DFT results

Crystal & Symmetry & Case & Functional & Result & lab value \\
\hline
monoclinic In1 Nb1 O4 & P2/c, no. 13 & - & HSE06+BSE & E$_{b}$ (lowest direct exciton) 0.540 eV; lowest bright exciton energy 4.465 eV; n(589 nm) with excitonic effects 2.316 & - \\
monoclinic B1 Ba2 Ga1 K2 O6 & Cm, no. 8 & - & G0W0+BSE & E$_{b}$ (lowest direct exciton) 0.854 eV; n(589 nm) with excitonic effects 1.790 & - \\
β-BaZrF$_{6}$ & - & -1.5% biaxial strain parallel to (001) & G0W0+BSE & E$_{b}$ (lowest direct exciton) 2.410 eV; lowest bright exciton energy 9.178 eV; n(589 nm) with excitonic effects 1.547 & - \\
hexagonal Cl1 N1 Sr2 & P6$_{3}$/mmc, no. 194 & - & G0W0+BSE & E$_{b}$ (lowest direct exciton) 0.619 eV; lowest bright exciton energy 2.359 eV & - \\
tetragonal Li1 O4 Rb1 W1 & I$\bar{4}$, no. 82 & - & G0W0+BSE & E$_{b}$ (lowest direct exciton) 2.730 eV; lowest bright exciton energy 4.701 eV; n(589 nm) with excitonic effects 1.651 & - \\
orthorhombic Ca1 O3 & Aea2, no. 41 & +1% biaxial strain parallel to (001) & HSE06+BSE & E$_{b}$ (lowest direct exciton) 2.367 eV & - \\
cubic Ga1 O4 Ta1 & F$\bar{4}$3m, no. 216 & - & HSE06+BSE & E$_{b}$ (lowest direct exciton) 1.898 eV; lowest bright exciton energy 4.745 eV; n(589 nm) with excitonic effects 1.579 & - \\
trigonal F2 O6 P2 Se1 & P$\bar{3}$, no. 147 & - & HSE06+BSE & E$_{b}$ (lowest direct exciton) 1.262 eV; lowest bright exciton energy 4.039 eV; n(589 nm) with excitonic effects 1.918 & - \\
orthorhombic Ag1 C1 N1 O1 & Cmcm, no. 63 & - & G0W0+BSE & E$_{b}$ (lowest direct exciton) 0.638 eV; n(589 nm) with excitonic effects 2.187 & - \\
hexagonal Br1 F2 Rb1 & P6$_{3}$/mmc, no. 194 & +2.25% shear deformation between [0001] and [1$\bar{1}$00] & HSE06+BSE & E$_{b}$ (lowest direct exciton) 3.683 eV; lowest bright exciton energy 3.071 eV & - \\
tetragonal Ba2 Hf2 O7 Sr1 & I4/mmm, no. 139 & - & HSE06+BSE & E$_{b}$ (lowest direct exciton) 0.484 eV; lowest bright exciton energy 4.843 eV; n(589 nm) with excitonic effects 2.125 & - \\
trigonal C1 F2 N2 Sr2 & P$\bar{3}$m1, no. 164 & uniaxial [1$\bar{1}$00] strain of -0.5% & HSE06+BSE & E$_{b}$ (lowest direct exciton) 1.328 eV; n(589 nm) with excitonic effects 1.678 & - \\
CsSnSbBr6 & P312 & - & HSE06+BSE & E$_{b}$ (lowest direct exciton) 1.021 eV; lowest bright exciton energy 2.567 eV & - \\
cubic Mg6 O8 Ti1 & Fm$\bar{3}$m, no. 225 & uniaxial [001] strain of +1.5% & HSE06+BSE & E$_{b}$ (lowest direct exciton) 1.877 eV; lowest bright exciton energy 3.832 eV; n(589 nm) with excitonic effects 1.901 & - \\
orthorhombic O2 S1 & P2$_{1}$2$_{1}$2$_{1}$, no. 19 & +4.5% shear deformation between [001] and [010] & HSE06+BSE & E$_{b}$ (lowest direct exciton) 3.632 eV; lowest bright exciton energy 3.302 eV & - \\
trigonal Br6 Ge1 Sc1 Tl1 & P312, no. 149 & - & HSE06+BSE & E$_{b}$ (lowest direct exciton) 0.848 eV; lowest bright exciton energy 2.867 eV; n(589 nm) with excitonic effects 2.447 & - \\
monoclinic Mg3 O8 Si2 Zn1 & Cm, no. 8 & uniaxial [001] strain of +2% & HSE06+BSE & E$_{b}$ (lowest direct exciton) 0.660 eV; n(589 nm) with excitonic effects 1.855 & - \\
rhombohedral K1 N3 & R$\bar{3}$m, no. 166 & - & HSE06+BSE & E$_{b}$ (lowest direct exciton) 4.037 eV; lowest bright exciton energy 4.444 eV & - \\
tetragonal Hf1 O4 Sn1 & I$\bar{4}$m2, no. 119 & +1.6% biaxial strain parallel to (110), zero out-of-plane strain & HSE06+BSE & E$_{b}$ (lowest direct exciton) 0.416 eV; lowest bright exciton energy 4.394 eV; n(589 nm) with excitonic effects 2.065 & - \\
trigonal As1 Cl6 K1 Mg1 & P312, no. 149 & lattice fixed to that of KMgSbCl$_{6}$ & HSE06+BSE & E$_{b}$ (lowest direct exciton) 1.193 eV; lowest bright exciton energy 3.292 eV; n(589 nm) with excitonic effects 2.078 & - \\
rhombohedral Br2 H1 K1 & R$\bar{3}$m, no. 166 & uniaxial [1$\bar{1}$00] strain of -3.6% & HSE06+BSE & E$_{b}$ (lowest direct exciton) 1.236 eV; lowest bright exciton energy 4.373 eV; n(589 nm) with excitonic effects 1.801 & - \\
rhombohedral F6 I1 K1 & R$\bar{3}$, no. 148 & - & HSE06+BSE & E$_{b}$ (lowest direct exciton) 2.126 eV; lowest bright exciton energy 2.870 eV; n(589 nm) with excitonic effects 1.794 & - \\
rhombohedral Cl6 Hf1 Hg1 & R$\bar{3}$, no. 148 & - & HSE06+BSE & E$_{b}$ (lowest direct exciton) 0.613 eV; n(589 nm) with excitonic effects 2.259 & - \\
trigonal O3 Rb2 Te1 & P321, no. 150 & - & HSE06+BSE & E$_{b}$ (lowest direct exciton) 1.802 eV; lowest bright exciton energy 3.388 eV; n(589 nm) with excitonic effects 1.832 & - \\
tetragonal B1 Mg1 N2 Na1 & I$\bar{4}$m2, no. 119 & uniaxial [001] strain of -1.5% & HSE06+BSE & E$_{b}$ (lowest direct exciton) 1.168 eV; lowest bright exciton energy 3.389 eV; n(589 nm) with excitonic effects 1.894 & - \\
MgY2HfO6 & R-3 & - & HSE06+BSE & E$_{b}$ (lowest direct exciton) 0.551 eV; lowest bright exciton energy 5.641 eV; n(589 nm) with excitonic effects 2.083 & - \\
trigonal F6 Li1 Na1 Zr1 & P312, no. 149 & - & HSE06+BSE & E$_{b}$ (lowest direct exciton) 3.535 eV; lowest bright exciton energy 6.292 eV; n(589 nm) with excitonic effects 1.561 & - \\
ferruccite (NaBF4) & Cmcm & at 4.5 GPa & HSE06+BSE & E$_{b}$ (lowest direct exciton) 2.217 eV; lowest bright exciton energy 9.235 eV; n(589 nm) with excitonic effects 1.379 & NaBF4 (Cmcm) at ambient pressure: refractive index = 1.301 (at 589 nm, middle principal value) \\
beta-Al$_{2}$TiO$_{5}$ & Cmcm, no. 63 & - & HSE06+BSE & E$_{b}$ (lowest direct exciton) 1.135 eV; lowest bright exciton energy 3.918 eV; n(589 nm) with excitonic effects 2.066 & refractive index = 2.06 (at 589 nm, greatest principal value) \\
monoclinic As2 F8 K1 Rb1 & C2, no. 5 & - & HSE06+BSE & E$_{b}$ (lowest direct exciton) 2.238 eV; lowest bright exciton energy 4.165 eV; n(589 nm) with excitonic effects 1.607 & - \\
trigonal Cs1 F6 K1 Zr1 & P312, no. 149 & -4.5% biaxial strain parallel to (10$\bar{1}$0), zero out-of-plane strain & HSE06+BSE & E$_{b}$ (lowest direct exciton) 3.792 eV; lowest bright exciton energy 6.275 eV; n(589 nm) with excitonic effects 1.522 & - \\
tetragonal Ga1 O6 Sr2 Ta1 & I4/m, no. 87 & - & HSE06+BSE & E$_{b}$ (lowest direct exciton) 1.043 eV; n(589 nm) with excitonic effects 2.073 & - \\